DFT results

BaPtZn (P6₃/mmc, #194) by PET-MAD-S 1.6 (machine-learned potential) → formation energy from the elements -0.76 eV atom⁻¹
CaLa4Y (P4/mmm) by mBEEF (remark: doubtful: it includes the strain energy of another functional's geometry) → formation energy from the elements 0.02 eV atom⁻¹
Hf₂FeIr₂CoGa₂ (P4̄m2, #115) by DFT-HSE06 (remark: doubtful: it includes the strain energy of another functional's geometry) → formation energy from the elements -0.69 eV atom⁻¹
Ba₅Nb₄O₁₅ (P3̄m1, #164) by SCAN+rVV10 → formation energy from the elements -3.34 eV atom⁻¹
ordered Cd₀.₂Hg₀.₂Zn₀.₆Te (R3m, #160) by BEEF-vdW (remark: doubtful: it includes the strain energy of another functional's geometry) → formation energy from the elements -0.35 eV atom⁻¹
Ti₃InN (C2/m, #12) by r²SCAN-L (remark: doubtful: it includes the strain energy of another functional's geometry) → formation energy from the elements -0.88 eV atom⁻¹
SrLa₂Cu₆ (P6/mmm, #191) by PET-OMAD-S (machine-learned potential) (remark: doubtful: it relaxed to a cell whose proportions differ from the given one's by over 8%) → formation energy from the elements -0.04 eV atom⁻¹
CuPd₅In₂SnSb (Pm, #6) by MACE-MPA-0 (machine-learned potential) → formation energy from the elements -0.36 eV atom⁻¹
Pb4SnSSe4 (R3m) by revTPSS (remark: doubtful: it includes the strain energy of another functional's geometry) → formation energy from the elements -0.55 eV atom⁻¹
BaSeS (Cmcm, #63), two-dimensional (2D) nanosheet, 1-layer-thick film by rev-vdW-DF2 → formation energy from the elements -1.40 eV atom⁻¹
LaPt₄CuGa₂ (R3̄m, #166) by SG4 (remark: doubtful: it includes the strain energy of another functional's geometry) → formation energy from the elements -0.69 eV atom⁻¹
In2Se5 (C2/m) by rev-vdW-DF2 → formation energy from the elements -0.32 eV atom⁻¹